Computed values

We ran r2SCAN+rVV10 on P63/mmc Re(10-10) on C2/m In2Si2O7(110) and found that its minimum atom–atom distance between film and substrate is 2.02 Å and its dipole-induced potential shift at the interface is 0.315 eV.
When the NiSi/ZnSe(110) metal-semiconductor junction is calculated with r2SCAN with HSE06 band edges (remark: this method failed a lab check: a barrier's change between two contacts on one III–V crystal; this method failed a lab check: a barrier's change between two nitrides or other such compounds on Si or Ge), the electron injection barrier is 0.869 eV and the hole injection barrier is 1.42 eV.
When tetragonal CuBSe2(110) with an orthorhombic PtSi(100) overlayer is calculated with r2SCAN+rVV10 with HSE06 band edges (remark: this method failed a lab check: a barrier's change between two metals on one substrate), the electron injection barrier is 1.70 eV and the hole injection barrier is 0.644 eV.
We ran r2SCAN+rVV10 with HSE06 band edges on C2/m Sb2AsS2(20-1) on Pnma Sb2S3(100) and found that its E_v(film) - E_v(substrate) is 1.22 eV and its E_c(film) - E_c(substrate) is 0.0376 eV.
We ran r2SCAN+rVV10 with HSE06 band edges on monoclinic GaTe(20-1) with a fcc Al(110) overlayer (remark: this method failed a lab check: a barrier's change between two metals on one substrate) and found that its electron injection barrier is 0.646 eV and its hole injection barrier is 1.00 eV. As measured, Al on GaTe has a Schottky barrier for holes of 0.72 eV ((0001) face, laterally homogeneous contact).
When Fm-3m Xe(111) on R-3m Sb2Te2Se(0001) is calculated with r2SCAN+rVV10, the ideal work of separation is 0.179 J/m2, the minimum atom–atom distance between film and substrate is 4.43 Å and the dipole-induced potential shift at the interface is -0.118 eV.
When chalcopyrite Ga0.5Al0.5As (space group I-42d) is calculated with HSE06 with spin-orbit coupling where it matters, averaged at 300 K, over all directions, the average effective mass of holes with the HSE06 hybrid functional is 0.46 m_e.
When F-43m CdTe(110) on Pm-3m SrTiO3(110) is calculated with r2SCAN+rVV10, the ideal work of separation is 0.382 J/m2, the minimum atom–atom distance between film and substrate is 2.22 Å and the dipole-induced potential shift at the interface is 0.531 eV.